Computed values

According to r²SCAN+rVV10, Pb2InPuBr8 (No. 10) has an effective mass of electrons in the [101] direction of 5.1 m_0 and an effective electron mass at 3° to the [10−1] direction of 45 m_0.
According to r2SCAN, Ni2In3 (No. 164) (remark: metallic, and in good metals electrons carry most of the heat) has a κe (Wiedemann–Franz, 300 K) of 100 W m⁻¹ K⁻¹, a bulk/shear modulus ratio of 1.98, a longitudinal wave velocity of 4.59 km s⁻¹, a shear sound velocity of 2.52 km s⁻¹, a mean sound velocity vm of 2.81 km s⁻¹, a TD of 321 K and a κL,min of 0.79 W m⁻¹ K⁻¹.